{"formula": "TlBaI3", "sg": "Pnma", "xc": "r2SCAN", "shear modulus of elasticity [GPa]": 7, "elastic modulus (E) [GPa]": 17}
{"formula": "Hf₁₄La₆BaN₂₁", "sg": "P3̄", "xc": "r2SCAN", "shear modulus of elasticity [GPa]": 143, "elastic modulus (E) [GPa]": 345}
{"formula": "HfPd2Au", "sg": "I4/mmm", "xc": "r2SCAN", "shear modulus of elasticity [GPa]": 75, "elastic modulus (E) [GPa]": 199}
{"formula": "NaHgVO4", "sg": "Imma", "xc": "r²SCAN+U", "shear modulus of elasticity [GPa]": 31, "elastic modulus (E) [GPa]": 80}